DFT results

When Sr2CaSbCl3 in P4/mmm is calculated with PET-OMAD-S (machine-learned potential), the elastic stiffness constant C44 is 12.37 GPa, the max. Γ phonon freq. (computed cell) is 238.6 cm-1, the isotropic Poisson ratio (VRH) is 0.250, the polycrystalline P-wave velocity is 4.177 km/s, the polycrystalline transverse sound velocity is 2.410 km/s and the Debye temperature derived from elastic moduli is 249.3 K. We ran HSE on tetragonal LaYCu2O2Te2 in P4mm and found that its V/N is 19.6 Å³ per atom. We ran HSE on Ag4Cd in Immm and found that its V/N is 18.3 Å³ per atom. When tetragonal CaAuRuSi2 in I-4m2 is calculated with r²SCAN (remark: without LO-TO splitting), the highest Γ-point phonon frequency is 439 cm-1. We ran GGA-PBEsol on Hf2Ru in P4/mmm and found that its lattice constant a is 3.210 Å, its cell length c is 10.52 Å, its crystallographic density Dx is 14.03 g/cm^3 and its mean nearest-neighbour (NN) spacing is 2.825 Å. We ran HSE on cubic AuCuZnAl in F-43m and found that its formation enthalpy is -0.25 eV/atom. We ran optB88-vdW on BiRhI6 in C2 (-2.25% uniaxial strain along [100]) and found that its calculated E_gap is 1.00 eV. When cubic Ti3ZnN in Pm-3m is calculated with HISS+SOC, the density of states N(E) averaged over approximately EF ± 0.2 eV is 0.444 states/eV per atom. When monoclinic K2Tl3InBr6 in C2 is calculated with DSH, the calculated E_gap is 4.12 eV. We ran WC on TaNbSb2O10 in Amm2 and found that its V/N is 16.9 Å³ per atom. When tetragonal Nb3Si2 in P4/mbm is calculated with r²SCAN, the V/N is 15.9 Å³ per atom. When Zr2WAu in Fm-3m is calculated with r²SCAN, the lowest zone-center optical phonon frequency (negative if imaginary) is 115.0 cm-1. When trigonal Sc3As2S in P-3m1 is calculated with GGA-PBEsol, the formation enthalpy is -1.64 eV/atom. When rhombohedral KLi2As in R3m is calculated with GGA-PBEsol, the elastic stiffness constant C33 is 41.63 GPa, the elastic stiffness constant C44 is 2.71 GPa and the isotropic Poisson ratio (VRH) is 0.267. We ran GFN1-xTB (tight binding) on tetragonal In4As2PSb in I-4 ((001)-plane biaxial strain: +2%, cell clamped out of plane) and found that its lowest zone-center optical phonon frequency (negative if imaginary) is 25.20 cm-1. We ran DD-r2SCANH on orthorhombic Ba2SrO3 in Cmcm and found that its calculated E_gap is 4.97 eV.